Task: estimate the r2SCAN+rVV10 result for the etch step *Ga + *OH + HF(g) + H2O(g) → *Ga-F + H2O(g) + H2O(g) (HF turning OH into H2O, with H2O as the proton's relay) on hydroxyl-covered β-phase Ga2O3(010), terminal OH 5.8 nm⁻², bridging OH 5.8 nm⁻² (simulation cell of 1.37 nm²) (remark: the saddle covers only a later part of the step; charges from the smooth valence density).
Answer: Bader charge of the reacting F atom at the transition state -0.79 e

Task: estimate the r2SCAN+rVV10 result for the ligand transfer F* + SiHCl(CH3)2 → Cl* + SiHF(CH3)2, which hands Cl to the added Zn atom (originally bonded to 5 F) on (110) surface of ZnF2 with one extra ZnF2 unit (surface area of 1.65 nm² per cell).
Answer: Bader charge of the reacting F atom at the transition state -0.85 e, Bader charge of the reacting Si atom at the transition state 2.91 e and Bader charge of the reacting Cl atom at the transition state -0.63 e